DFT results

At the RPBE on rescaled r2SCAN geometries level, a free-standing (001) slab, 0.59 nm thick, of As1 Ta1 (space group I4_1md) (thickness: 4 atomic layers, surfaces: nonequivalent, top termination: Ta) (remark: this method missed its lab check on elements' work functions) shows a work function (mean of the top and bottom faces) of 4.24 eV.
According to rev-vdW-DF2, the reaction CCCC* → CCC* + C* on Si-terminated C54-TiSi2(111) has a C-C distance in the transition state (breaking bond) of 2.01 Å, a magnitude of the transition state's imaginary frequency (rigid slab) of 471 cm-1, a net Bader charge on the adsorbate in the transition state of -4.36 e and a zero-point correction to the forward barrier of -0.05 eV.
According to optB88-vdW//rev-vdW-DF2, I3 Rh1 (space group C2/m) (remark: not checked against measurements) has a harmonic enthalpy of formation at 298 K (from solid Rh and I2 gas at 1 bar) of -0.608 eV/atom.
According to r2SCAN, substitutional N on the O site neighboring the O vacancy in Hf1 O4 Zr1 (space group Pc) (polar orthorhombic phase, alternating Hf and Zr (001) planes, charge state +1, at the O site coordinated by 2 Hf (2.04–2.13 Å) and 1 Zr (2.17 Å) and the O site coordinated by 2 Hf (2.13–2.25 Å) and 2 Zr (2.13–2.26 Å)) (remark: such values missed their lab check, which had only other elements) has an initial-state Hf 4f binding-energy shift from the perfect crystal (one atom 1.9 Å from the defect's centre) of -0.32 eV, an initial-state Zr 3d binding-energy shift from the perfect crystal (one atom 2.0 Å from the defect's centre) of -0.17 eV, an initial-state Hf 4f binding-energy shift from the perfect crystal (one atom 2.7 Å from the defect's centre) of 0.02 eV, an initial-state Zr 3d binding-energy shift from the perfect crystal (one atom 3.2 Å from the defect's centre) of 0.15 eV, an initial-state Hf 4f binding-energy shift from the perfect crystal (one atom 3.4 Å from the defect's centre) of 0.39 eV and an initial-state Zr 3d binding-energy shift from the perfect crystal (one atom 4.7 Å from the defect's centre) of 0.29 eV.
At the transition-state theory on rev-vdW-DF2//r2SCAN+rVV10 level, (cyclopentadienyl)tris(dimethylamido)hafnium adsorbed on a full inhibitor layer of butyl(dimethylamino)dimethylsilane (bound by SiMe2(nBu)(NMe2) + H* → SiC6H15* + C2H7N; 2.5 per nm²), less one molecule per cell, on OH-terminated amorphous HfO2 (6.7 OH nm⁻²) (surface cell area 1.19 nm²) (remark: not checked against measurements; one patch of a glass that a learned potential made; with estimated vibrations) shows a Arrhenius activation energy of molecular desorption (250 °C) of 0.73 eV, a log10 of the rate constant of molecular desorption in s⁻¹ (150 °C) of 10.3 and a log10 of the rate constant of molecular desorption in s⁻¹ (250 °C) of 12.0.
According to scalar-relativistic r2SCAN, a neutral S atom interacting with a neutral Rh atom in vacuum (lowest electronic state located, positive if the negative end points away from Rh) has a dipole moment (0.6 Å apart) of 1.89 D, a dipole moment (0.7 Å apart) of 2.81 D, a dipole moment (0.8 Å apart) of 3.91 D, a dipole moment (0.9 Å apart) of -1.20 D, a dipole moment (1 Å apart) of -0.54 D and a dipole moment (1.1 Å apart) of 0.23 D.
At the HSE06 level, Zr on Si's site next to interstitial O in alpha-quartz SiO2 (space group P3221) (charge +2, spin 1, about C1 symmetry, nucleus: O with 2 Si at 1.57 to 1.65 Å, 3.31 Å from the atom with the most spin) shows an isotropic ¹⁷O hyperfine coupling a of -3.38 MHz, an axial ¹⁷O hyperfine coupling b (A∥ = a + 2b) of -1.36 MHz, a quadrupole coupling eQVzz/h of ¹⁷O of -5.20 MHz, a field-gradient asymmetry η of 0.31, a net spin on the atom (in its Voronoi cell) of 0.012 electrons and a net s spin on the atom (in its PAW sphere) of 0.001 electrons.
At the r2SCAN+rVV10 level, the reaction Si-N + NH3 → Si-NH2 + H-N of one molecule with one Si-N bond in non-crystalline SiCN hydrogenated to 21 at.% H (cell formula Si46N32C26H28) (single representative site, d(Si–N) = 1.86 Å, attacked Si coordination: 2 N + 2 C, leaving N coordination: 3 Si, ∠Si–N–Si = 117° and 128° to the breaking bond) (remark: the glass is a bond-switching model; other bonds change too; this glass's gap and easiest reactions may be those of defects; counted from a lower form of the glass) shows a zero-point correction to the energy of the molecule beside the bond before it reacts (relative to the free gas and the empty glass) of 0.12 eV and a zero-point correction to the reaction energy (from the free gas and the empty glass) of 0.18 eV.